Computed values

(Be, Zr)-codoped w-AlN with Be on 16.7% and Zr on 16.7% of cation sites (σ = 0, monodomain, single SQS configuration, Al$_{32}$Be$_8$Zr$_8$N$_{48}$) was studied in PBEsol (remark: not checked against measurements), where its 33 component of the piezoelectric stress tensor e equals 2.41 C/m², its 31 component of the piezoelectric stress tensor e equals -0.50 C/m², its 15 component of the piezoelectric stress tensor e equals -0.21 C/m² and its e$_{31}$,f equals -1.74 C/m².
a 4-atom Bi cluster on monolayer MoS2 (lowest form found, unreacted with the surface) was studied in HSE06+D3(BJ)//r²SCAN+rVV10 (remark: the same calculation in r2SCAN+rVV10 missed its lab check), where its per-atom dissociation energy of the supported cluster into isolated adatoms equals 1.85 eV, its cluster binding energy per atom with respect to atoms in vacuum (> 0 if bound) equals 2.40 eV and its E_2 + E_2 − E$_N$ (adsorbed clusters, N the total number of atoms) equals 3.23 eV.
Within r²SCAN-D4/SMD//B3LYP-D4 with 12 explicit outer waters, complex formation in water (C$_5$H$_7$O$_2$⁻ + [Al(H$_2$O)$_6$]³⁺ ⇌ [Al(C$_5$H$_7$O$_2$)(H$_2$O)$_4$]²⁺ + 2 H$_2$O) (ligand, in any protonation state: acetylacetonate) (remark: the same calculation in ωB97M-V/SMD missed its lab check; the method's mean absolute error on like measurements is 1.9 log units) is found to have a log K for binding at 25 °C of 14.0.
MoCl5 adsorbed on a full inhibitor layer of (dimethylamino)trimethylsilane (bound by SiMe3(NMe2) + H* → SiC3H9* + C2H7N; 3.0 per nm²) on hydroxylated m-ZrO$_2$($\bar{1}$11), bridging OH coverage 4.5 nm⁻² (1.33 nm² periodic slab model) was studied in HSE06-D3(BJ)//r²SCAN+rVV10 (remark: not checked against measurements), where its molecular ΔE$_{ads}$ (negative for binding) equals -0.55 eV.